Computed values

With DFT (LDA), we obtain for ordered In$_{0.75}$Ga$_{0.25}$Sb (space group P$\bar{4}$3m) an energy of mixing from InSb and GaSb in the F-43m structure of 9.437 meV/atom.